Calculated properties

Crystal; Symmetry; Case; Theory; Lowest optical phonon at the zone centre (negative if imaginary) [cm⁻¹]
tetragonal hafnium silicon selenide (HfSiSe); #129; biaxially strained by +2% in the (100) plane; DFT (PBEsol); 90.40